Task: estimate the PET-OMat-S (machine-learned potential) result for AlIn2AsSb2 (P3m1, #156).
Answer: shear modulus (Hill average) 20.38 GPa, Young's modulus (Hill average) 52.65 GPa, elastic constant C11 70.27 GPa, elastic constant C12 28.32 GPa, elastic constant C13 25.10 GPa and elastic constant C33 82.59 GPa

Q: What does MACE-MPA-0 (machine-learned potential) give for FeTi2CSn (P4/mmm, #123) (remark: not the ground state)?
A: The shear modulus (Hill average) is 67.35 GPa, the Young's modulus (Hill average) is 178.8 GPa, the elastic constant C11 is 295.8 GPa, the elastic constant C12 is 70.73 GPa, the elastic constant C13 is 121.9 GPa and the elastic constant C33 is 346.8 GPa.

Task: estimate the DFT (LDA) result for GaIn3H12 (R-3m, #166).
Answer: shear modulus (Hill average) 23.49 GPa, Young's modulus (Hill average) 55.49 GPa, elastic constant C11 62.36 GPa, elastic constant C12 13.72 GPa, elastic constant C13 10.38 GPa and elastic constant C33 67.56 GPa

Task: estimate the DFT-PBE result for BAl2NP2 (P3m1, #156) (remark: doubtful).
Answer: shear modulus (Hill average) 66.02 GPa, Young's modulus (Hill average) 164.8 GPa, elastic constant C11 189.8 GPa, elastic constant C12 37.96 GPa, elastic constant C13 63.26 GPa and elastic constant C33 305.3 GPa

Q: What does MACE-MPA-0 (machine-learned potential) give for BiCuAg2 (P3m1, #156)?
A: The shear modulus (Hill average) is 7.40 GPa, the Young's modulus (Hill average) is 21.33 GPa, the elastic constant C11 is 67.32 GPa, the elastic constant C12 is 53.98 GPa, the elastic constant C13 is 57.20 GPa and the elastic constant C33 is 82.72 GPa.

Task: estimate the PET-OMat-S (machine-learned potential) result for Al10CuW (R-3, #148).
Answer: shear modulus (Hill average) 30.66 GPa, Young's modulus (Hill average) 83.68 GPa, elastic constant C11 147.7 GPa, elastic constant C12 77.62 GPa, elastic constant C13 70.78 GPa and elastic constant C33 201.6 GPa

Q: What does PET-OMat-S (machine-learned potential) give for Ga2PAs (P3m1, #156)?
A: The shear modulus (Hill average) is 42.69 GPa, the Young's modulus (Hill average) is 105.4 GPa, the elastic constant C11 is 129.4 GPa, the elastic constant C12 is 37.88 GPa, the elastic constant C13 is 30.12 GPa and the elastic constant C33 is 141.7 GPa.

Task: estimate the MACE-MPA-0 (machine-learned potential) result for Zn6S3Se2Te (P3m1).
Answer: shear modulus (Hill average) 25.17 GPa, Young's modulus (Hill average) 65.79 GPa, elastic constant C11 95.37 GPa, elastic constant C12 38.07 GPa, elastic constant C13 32.98 GPa and elastic constant C33 112.8 GPa

Q: What does DFT-PBE give for cubic perovskite SnPbO3 (Pm-3m, #221) (at p = 5 GPa)?
A: The shear modulus (Hill average) is 88.39 GPa, the Young's modulus (Hill average) is 223.0 GPa, the elastic constant C11 is 280.1 GPa, the elastic constant C12 is 93.81 GPa and the elastic constant C44 is 85.36 GPa.

Task: estimate the PET-OMAD-S (machine-learned potential) result for AlSc2N3 (C2/m, #12).
Answer: shear modulus (Hill average) 159.4 GPa and Young's modulus (Hill average) 382.0 GPa

Q: What does DFT-PBEsol give for wurtzite InSb (remark: doubtful)?
A: The shear modulus (Hill average) is 19.77 GPa, the Young's modulus (Hill average) is 51.40 GPa, the elastic constant C11 is 71.36 GPa, the elastic constant C12 is 32.91 GPa, the elastic constant C13 is 22.84 GPa and the elastic constant C33 is 85.36 GPa.
In experiments on InSb (zincblende, F-43m), the shear modulus is 24.2 GPa (isotropic polycrystal average) and the Young's modulus is 61.9 GPa (isotropic polycrystal average).

Q: What does PBEsol+D3(BJ) give for Li6O2ClBr (P4/mmm)?
A: The shear modulus (Hill average) is 46.60 GPa, the Young's modulus (Hill average) is 110.4 GPa, the elastic constant C11 is 111.8 GPa, the elastic constant C12 is 33.04 GPa and the elastic constant C13 is 31.73 GPa.

Task: estimate the PET-MAD-S 1.6 (machine-learned potential) result for BiAgNa2Sb2 (P-4m2, #115) (remark: doubtful: it relaxed to a cell whose proportions differ from the given one's by over 8%).
Answer: shear modulus (Hill average) 4.30 GPa, Young's modulus (Hill average) 12.17 GPa, elastic constant C11 27.59 GPa, elastic constant C12 18.41 GPa, elastic constant C13 27.03 GPa and elastic constant C33 38.91 GPa

Q: What does DFT-PBE give for TaLi2AsO6 (P4/m, #83)?
A: The shear modulus (Hill average) is 114.1 GPa, the Young's modulus (Hill average) is 277.5 GPa, the elastic constant C11 is 277.5 GPa, the elastic constant C12 is 121.3 GPa, the elastic constant C13 is 61.78 GPa and the elastic constant C33 is 431.8 GPa.

Task: estimate the DFT-PBEsol result for YNaCs2Cl6 (Fm-3m, #225).
Answer: shear modulus (Hill average) 11.73 GPa, Young's modulus (Hill average) 29.76 GPa, elastic constant C11 44.11 GPa, elastic constant C12 10.13 GPa and elastic constant C44 9.12 GPa

Task: estimate the PET-OMat-S (machine-learned potential) result for cubic Laves phase LuAl2 (Fd-3m).
Answer: shear modulus (Hill average) 63.25 GPa, Young's modulus (Hill average) 151.0 GPa, elastic constant C11 173.0 GPa, elastic constant C12 36.75 GPa and elastic constant C44 60.19 GPa

Task: estimate the SevenNet-l3i5+D3(BJ) (machine-learned potential) result for Na2PbO2 (P212121).
Answer: shear modulus (Hill average) 17.60 GPa, Young's modulus (Hill average) 42.19 GPa, Poisson's ratio (Hill average) 0.199, longitudinal speed of sound in a polycrystal 2.853 km/s, transverse speed of sound in a polycrystal 1.750 km/s and elastic Debye temperature 226.0 K

Task: estimate the MACE-MPA-0 (machine-learned potential) result for In3AlO6 (R32) (R3 order with 38% unlike pairs).
Answer: shear modulus (Hill average) 73.45 GPa, Young's modulus (Hill average) 192.6 GPa, highest zone-centre vibration of the computed cell 621.0 cm⁻¹, energy relative to the R3 order with 50% unlike pairs 1.098 meV/atom, Poisson's ratio (Hill average) 0.311 and longitudinal speed of sound in a polycrystal 6.431 km/s

Q: What does DFT-PBEsol give for MgRb2C2O6 (R-3m, #166)?
A: The shear modulus (Hill average) is 24.74 GPa, the Young's modulus (Hill average) is 64.06 GPa, the Poisson's ratio (Hill average) is 0.294, the longitudinal speed of sound in a polycrystal is 4.823 km/s and the transverse speed of sound in a polycrystal is 2.603 km/s.

Task: estimate the SevenNet-l3i5 (machine-learned potential) result for ZnHgSe2 (P3m1, #156).
Answer: shear modulus (Hill average) 15.80 GPa, Young's modulus (Hill average) 42.64 GPa, elastic constant C11 65.83 GPa, elastic constant C12 38.20 GPa, elastic constant C13 32.33 GPa and elastic constant C33 89.67 GPa

Q: What does SevenNet-l3i5+D3(BJ) (machine-learned potential) give for AlGaCu2O4 (P2/m, #10)?
A: The shear modulus (Hill average) is 62.60 GPa, the Young's modulus (Hill average) is 166.6 GPa, the Poisson's ratio (Hill average) is 0.331, the longitudinal speed of sound in a polycrystal is 6.590 km/s, the transverse speed of sound in a polycrystal is 3.315 km/s and the elastic Debye temperature is 505.6 K.

Q: What does PET-OMAD-S (machine-learned potential) give for YSc2InN4 (Cmme)?
A: The shear modulus (Hill average) is 119.2 GPa, the Young's modulus (Hill average) is 292.8 GPa, the highest zone-centre vibration of the computed cell is 616.9 cm⁻¹ and the energy relative to the I-4m2 order is -5.645 meV/atom.

Task: estimate the SevenNet-l3i5 (machine-learned potential) result for AlCuPtRu2 (I4mm, #107).
Answer: shear modulus (Hill average) 69.30 GPa, Young's modulus (Hill average) 192.4 GPa, elastic constant C11 349.6 GPa, elastic constant C12 271.6 GPa, elastic constant C13 253.1 GPa and elastic constant C33 327.2 GPa

Q: What does CHGNet 0.3.0 (machine-learned potential) give for MnHfSr2O6 (P4/mmm, #123) (remark: not the ground state)?
A: The shear modulus (Hill average) is 69.56 GPa, the Young's modulus (Hill average) is 177.7 GPa, the elastic constant C11 is 236.3 GPa, the elastic constant C12 is 74.22 GPa, the elastic constant C13 is 72.32 GPa and the elastic constant C33 is 292.2 GPa.